Crystal, Case, Functional, Remark, Mean energy of the lowest minority-spin Tc d level in the conduction band (above the valence band edge) [eV], Bottom of the lowest minority-spin Tc d level in the conduction band (above the valence band edge) [eV], Top of the lowest minority-spin Tc d level in the conduction band (above the valence band edge) [eV], Filling of the lowest minority-spin Tc d level in the conduction band [%], Share on Tc of the lowest minority-spin Tc d level in the conduction band [%]
2H-WS₂ (space group P63/mmc) with Tc replacing 4.17% of the W atoms (7.7×10²⁰ cm⁻³), "bulk layered crystal, periodic array of neutral dopants, at the undoped r2SCAN+rVV10 lattice, site symmetry mm2, no spin-orbit coupling", r2SCAN on r2SCAN+rVV10 geometries, "not checked against measurements; another form is close in energy, and other methods may prefer it", 1.39, 1.04, 1.58, 0.0, 32